Task: estimate the HSE06 result for Pd2As3P (P1, no. 1) (remark: doubtful: it includes the strain energy of another functional's geometry).
Answer: energy of mixing from PdAs2 and PdP2 in the C2/c structure 16.73 meV/atom